Q: What does PBEsol give for a neutral V-on-Ge antisite (6-fold site) in V10Ge7 (space group P-31m) (34-atom cell, V-rich)?
A: The E_f is 0.7 eV.

Q: What does MACE-MPA-0 (machine-learned potential) give for neutral antisite nickel on the silicon sublattice (Ni_Si) (site 1 of 3) in tetragonal Ca2NiPt3Si4 (space group P-4m2) (30-site supercell, all Δμ = 0 relative to the elemental phases)?
A: The E_f is 0.7 eV.

Task: estimate the HSE06 result for tetragonal CuF4Sr (space group I4/mcm) (remark: doubtful).
Answer: calculated largest spacing between adjacent energy levels near the Fermi level 5.261 eV

Task: estimate the BEEF-vdW result for a neutral vacancy on the zinc sublattice (V_Zn) (site 1 of 3) in monoclinic PtZn3 (space group C2/m) (calculated in a cell of 32 atoms).
Answer: average DOS within approximately ±0.4 eV of the Fermi level 0.306 states/eV per atom

Q: What does HSE06 give for a monoclinic AlN6Sc4Y(100) slab (space group C2/m) (slab thickness = 14.2 Å)?
A: The IP is 3.5 eV.

Task: estimate the HISS result for the (110) surface of V2MoAu (space group P4/mmm) (8.8 Å film).
Answer: calculated Eg 0.0 eV

Q: What does r2SCAN give for trigonal Ir2O6Sr (space group P-31m)?
A: The net spin moment is 0.2 μ_B/atom.

Q: What does PBEsol give for orthorhombic P2Rh3 (space group C222) (remark: doubtful: it relaxed to a cell whose proportions differ from the given one's by over 8%)?
A: The average DOS within approximately ±0.4 eV of the Fermi level is 0.550 states/eV per atom.

Task: estimate the MGGAC result for a neutral vanadium interstitial in hexagonal CsI3V (space group P63/mmc) (calculated in a cell of 30 atoms) (remark: not the ground state).
Answer: total spin moment ms of the cell 16.94 μB and largest single-site spin moment (m_max) 2.705 μB

Q: What does r2SCAN-L give for MgBeSi2P4 (space group I-4)?
A: The hole effective mass (harmonic mean over directions) is 0.425 m_e.

Q: What does HSE06 give for a hexagonal BP2Ti6(10-10) slab (space group P-62m) (slab thickness = 11.3 Å)?
A: The calculated Eg is 0.0 eV.

Q: What does rVV10 give for a neutral vacancy on the sulfur sublattice (V_S) (next to 1 Nb and 2 W) in orthorhombic NbS6Se2W3 (space group Imm2) (calculated in a cell of 24 atoms)?
A: The average DOS within approximately ±0.4 eV of the Fermi level is 0.348 states/eV per atom.

Q: What does SG4 give for a tetragonal GaNTi3(100) slab (space group P4/mbm) (slab thickness = 11.3 Å)?
A: The average DOS within approximately ±0.2 eV of the Fermi level is 0.976 states/eV per atom.

Task: estimate the LDA result for N substituting for O in KAlC2O6 (space group R-3) (4.17% N).
Answer: total spin moment ms of the cell 1 μB and largest single-site spin moment (m_max) 0.863 μB

Task: estimate the r2SCAN+rVV10 result for Rh substituting for Ca in CaAl2O4 (space group P21/m) (1 in 4).
Answer: calculated E_gap (HOMO-LUMO) 1.780 eV

Q: What does rev-vdW-DF2 give for tetragonal RhRuTiZn (space group P4mm) (remark: doubtful: it includes the strain energy of another functional's geometry)?
A: The formation energy per atom is -0.6 eV per atom.